DFT results

Q: What does GGA-PBE give for Hf4Al2CN (P-3m1)?
A: The D(E) averaged from about 0.2 eV below to about 0.2 eV above EF is 0.350 states/eV per atom.

Q: What does LAK give for Al3N2As (No. 156)?
A: The D(E) averaged from about 0.2 eV below to about 0.2 eV above EF is 0.116 states/eV per atom.